DFT results

- TaMnIrAl [#216]: BLYP lowest optical-branch frequency at the BZ center (negative for an imaginary mode) 150.0 cm^-1
- Cs2ZrCl6 [P-3m1], +0.5% uniaxial strain along [1-100]: DFT-PBEsol lowest optical-branch frequency at the BZ center (negative for an imaginary mode) 40.79 cm^-1
- MgLuNS [#123], using the MgScNS cell parameters: DFT-PBEsol lowest optical-branch frequency at the BZ center (negative for an imaginary mode) -204.8 cm^-1
- bcc SF6 [Im-3m], at 2 GPa: rVV10 lowest optical-branch frequency at the BZ center (negative for an imaginary mode) -67.60 cm^-1
- PbSi2Ge3 [#156]: DFT (r2SCAN) lowest optical-branch frequency at the BZ center (negative for an imaginary mode) 25.40 cm^-1
- Ba2LaSbO6 [#148]: DFT-PBEsol lowest optical-branch frequency at the BZ center (negative for an imaginary mode) 36.44 cm^-1
- Pb2CuAuO4 [#123]: MACE-MPA-0 (machine-learned potential) lowest optical-branch frequency at the BZ center (negative for an imaginary mode) -116.2 cm^-1
- Ba3SeTe2 [#71]: hybrid DFT (HSE06) lowest optical-branch frequency at the BZ center (negative for an imaginary mode) 58.35 cm^-1
- SrNiAu2 [#160]: DFT (r2SCAN) lowest optical-branch frequency at the BZ center (negative for an imaginary mode) 65.00 cm^-1
- Tl3SeCl [#12], using the Tl3SCl cell parameters: rVV10 lowest optical-branch frequency at the BZ center (negative for an imaginary mode) 16.63 cm^-1
- FePdPt2 [P4/mmm]: DFT (r2SCAN) lowest optical-branch frequency at the BZ center (negative for an imaginary mode) 103.5 cm^-1
- InAl4N2P3 [#160]: DFT-PBEsol lowest optical-branch frequency at the BZ center (negative for an imaginary mode) 56.68 cm^-1